DFT results

1. Ba3CaBi2O9 (space group Immm): r²SCAN + spin-orbit coupling spin-orbit-induced spin splitting in the valence band 0.00 meV, spin-splitting parameter α of the valence band 0.00 eV Å, conduction band spin-splitting energy 0.00 meV, conduction-band spin-splitting coefficient α 0.00 eV Å
2. Sr2BiGaS5 (space group Cmc2_1): r²SCAN + spin-orbit coupling spin-orbit-induced spin splitting in the valence band 2 meV, conduction band spin-splitting energy 52 meV, conduction-band spin-splitting coefficient α 0.43 eV Å
3. Cs2Th(AsO4)2 (space group I41/amd): r²SCAN + spin-orbit coupling spin-orbit-induced spin splitting in the valence band 0.00 meV, spin-splitting parameter α of the valence band 0.00 eV Å, conduction band spin-splitting energy 0.00 meV, conduction-band spin-splitting coefficient α 0.00 eV Å
4. InAlWO6 (space group P-31c): r²SCAN + spin-orbit coupling spin-orbit-induced spin splitting in the valence band 0.00 meV, spin-splitting parameter α of the valence band 0.00 eV Å, conduction band spin-splitting energy 0.00 meV, conduction-band spin-splitting coefficient α 0.00 eV Å
5. BeAl2S4 (space group I-4): r²SCAN + spin-orbit coupling spin-orbit-induced spin splitting in the valence band 2 meV, conduction band spin-splitting energy 0.00 meV
6. CsSnI3 (space group Pnma): r²SCAN + spin-orbit coupling spin-orbit-induced spin splitting in the valence band 0.00 meV, spin-splitting parameter α of the valence band 0.00 eV Å, conduction band spin-splitting energy 0.00 meV, conduction-band spin-splitting coefficient α 0.00 eV Å
7. Y6PdBr10 (space group P-1): r²SCAN + spin-orbit coupling spin-orbit-induced spin splitting in the valence band 0.00 meV, spin-splitting parameter α of the valence band 0.00 eV Å, conduction band spin-splitting energy 0.00 meV, conduction-band spin-splitting coefficient α 0.00 eV Å
8. FrNbF6 (space group P4_2/mcm): r²SCAN + spin-orbit coupling spin-orbit-induced spin splitting in the valence band 0.00 meV, spin-splitting parameter α of the valence band 0.00 eV Å, conduction band spin-splitting energy 0.00 meV, conduction-band spin-splitting coefficient α 0.00 eV Å
9. MgIn2S4 (space group P-1): r²SCAN + spin-orbit coupling spin-orbit-induced spin splitting in the valence band 0.00 meV, spin-splitting parameter α of the valence band 0.00 eV Å, conduction band spin-splitting energy 0.00 meV, conduction-band spin-splitting coefficient α 0.00 eV Å
10. Rb3Ac2BiSe6 (space group C2/m): r²SCAN + spin-orbit coupling spin-orbit-induced spin splitting in the valence band 0.00 meV, spin-splitting parameter α of the valence band 0.00 eV Å, conduction band spin-splitting energy 0.00 meV, conduction-band spin-splitting coefficient α 0.00 eV Å
11. Sb2O5 (space group C2/c): r²SCAN + spin-orbit coupling spin-orbit-induced spin splitting in the valence band 0.00 meV, spin-splitting parameter α of the valence band 0.00 eV Å, conduction band spin-splitting energy 0.00 meV, conduction-band spin-splitting coefficient α 0.00 eV Å
12. Na2BaSi2O6 (space group P2_1): r²SCAN + spin-orbit coupling spin-orbit-induced spin splitting in the valence band 0.00 meV, conduction band spin-splitting energy 0.00 meV
13. Li4InTaO6 (space group C2): r²SCAN + spin-orbit coupling spin-orbit-induced spin splitting in the valence band 8 meV, conduction band spin-splitting energy 7 meV, conduction-band spin-splitting coefficient α 0.19 eV Å
14. KV2O4(IO3)3 (space group Ima2): r²SCAN + spin-orbit coupling spin-orbit-induced spin splitting in the valence band 5 meV, conduction band spin-splitting energy 0.00 meV
15. C11H17NO5 (space group P2_1): r²SCAN + spin-orbit coupling spin-orbit-induced spin splitting in the valence band 0.00 meV, conduction band spin-splitting energy 0.00 meV
16. CsK2ZnH5 (space group I4/mcm): r²SCAN + spin-orbit coupling spin-orbit-induced spin splitting in the valence band 0.00 meV, spin-splitting parameter α of the valence band 0.00 eV Å, conduction band spin-splitting energy 0.00 meV, conduction-band spin-splitting coefficient α 0.00 eV Å
17. KLiZrO3 (space group Cmcm): r²SCAN + spin-orbit coupling spin-orbit-induced spin splitting in the valence band 0.00 meV, spin-splitting parameter α of the valence band 0.00 eV Å, conduction band spin-splitting energy 0.00 meV, conduction-band spin-splitting coefficient α 0.00 eV Å
18. PbMgTeO6 (space group P-31c): r²SCAN + spin-orbit coupling spin-orbit-induced spin splitting in the valence band 0.00 meV, spin-splitting parameter α of the valence band 0.00 eV Å, conduction band spin-splitting energy 0.00 meV, conduction-band spin-splitting coefficient α 0.00 eV Å
19. GeSbSe (space group C2/m): r²SCAN + spin-orbit coupling spin-orbit-induced spin splitting in the valence band 0.00 meV, spin-splitting parameter α of the valence band 0.00 eV Å, conduction band spin-splitting energy 0.00 meV, conduction-band spin-splitting coefficient α 0.00 eV Å
20. KBa2PaSe5 (space group Immm): r²SCAN + spin-orbit coupling spin-orbit-induced spin splitting in the valence band 0.00 meV, spin-splitting parameter α of the valence band 0.00 eV Å, conduction band spin-splitting energy 0.00 meV, conduction-band spin-splitting coefficient α 0.00 eV Å
21. RbTaSBr4 (space group C2): r²SCAN + spin-orbit coupling spin-orbit-induced spin splitting in the valence band 28 meV, conduction band spin-splitting energy 20 meV, conduction-band spin-splitting coefficient α 0.18 eV Å
22. Sr2SnI6 (space group C2/m): r²SCAN + spin-orbit coupling spin-orbit-induced spin splitting in the valence band 0.00 meV, spin-splitting parameter α of the valence band 0.00 eV Å, conduction band spin-splitting energy 0.00 meV, conduction-band spin-splitting coefficient α 0.00 eV Å
23. NaLiHfF6 (space group P-31c): r²SCAN + spin-orbit coupling spin-orbit-induced spin splitting in the valence band 0.00 meV, spin-splitting parameter α of the valence band 0.00 eV Å, conduction band spin-splitting energy 0.00 meV, conduction-band spin-splitting coefficient α 0.00 eV Å
24. InSbO4 (space group I4_1md): r²SCAN + spin-orbit coupling spin-orbit-induced spin splitting in the valence band 0.00 meV, conduction band spin-splitting energy 0.00 meV, conduction-band spin-splitting coefficient α 0.06 eV Å
25. C10H8N14Zn (space group P-1): r²SCAN + spin-orbit coupling spin-orbit-induced spin splitting in the valence band 0.00 meV, spin-splitting parameter α of the valence band 0.00 eV Å, conduction band spin-splitting energy 0.00 meV, conduction-band spin-splitting coefficient α 0.00 eV Å
26. CsCdScF6 (space group Imma): r²SCAN + spin-orbit coupling spin-orbit-induced spin splitting in the valence band 0.00 meV, spin-splitting parameter α of the valence band 0.00 eV Å, conduction band spin-splitting energy 0.00 meV, conduction-band spin-splitting coefficient α 0.00 eV Å
27. Ba2SrCaTe4 (space group P2/m): r²SCAN + spin-orbit coupling spin-orbit-induced spin splitting in the valence band 0.00 meV, spin-splitting parameter α of the valence band 0.00 eV Å, conduction band spin-splitting energy 0.00 meV, conduction-band spin-splitting coefficient α 0.00 eV Å
28. Rb3AuPb4 (space group Pmmn): r²SCAN + spin-orbit coupling spin-orbit-induced spin splitting in the valence band 0.00 meV, spin-splitting parameter α of the valence band 0.00 eV Å, conduction band spin-splitting energy 0.00 meV, conduction-band spin-splitting coefficient α 0.00 eV Å
29. C11H11NO4 (space group P-1): r²SCAN + spin-orbit coupling spin-orbit-induced spin splitting in the valence band 0.00 meV, spin-splitting parameter α of the valence band 0.00 eV Å, conduction band spin-splitting energy 0.00 meV, conduction-band spin-splitting coefficient α 0.00 eV Å
30. LiTlZnTe2 (space group C2/m): r²SCAN + spin-orbit coupling spin-orbit-induced spin splitting in the valence band 0.00 meV, spin-splitting parameter α of the valence band 0.00 eV Å, conduction band spin-splitting energy 0.00 meV, conduction-band spin-splitting coefficient α 0.00 eV Å
31. Rb3Na2TlBi2 (space group P3m1): r²SCAN + spin-orbit coupling spin-orbit-induced spin splitting in the valence band 190 meV, conduction band spin-splitting energy 480 meV, conduction-band spin-splitting coefficient α 1.4 eV Å
32. C4H6N4O3S2 (space group P-1): r²SCAN + spin-orbit coupling spin-orbit-induced spin splitting in the valence band 0.00 meV, spin-splitting parameter α of the valence band 0.00 eV Å, conduction band spin-splitting energy 0.00 meV, conduction-band spin-splitting coefficient α 0.00 eV Å